Computed values

a single Al adatom on Co(0001) under 1.5% of biaxial compression by RPBE → shortest distance to an Co atom at the most stable adsorption site 2.42 Å, perpendicular height over the clean surface's highest atom, in the most favorable site 1.94 Å, net Bader charge at the lowest-energy adsorption site 0.85 e, absolute value of the Hirshfeld-projected spin moment on the adatom, most stable site 0.06 μB, energy in the hcp hollow less that in the fcc hollow 0.024 eV